* tetragonal LaRu₂GeSi (I4mm, no. 107): DFT-r2SCAN elastic stiffness constant C11 241 GPa, elastic stiffness constant C12 115 GPa, elastic stiffness constant C13 71.9 GPa, elastic stiffness constant C33 163 GPa, elastic stiffness constant C44 69.4 GPa, elastic stiffness constant C66 105 GPa
* hexagonal Nb₂CuGa₃ (P6₃/mmc, no. 194): DFT-r2SCAN interband ε2 at 3 eV 16, interband ε2 at 5 eV 16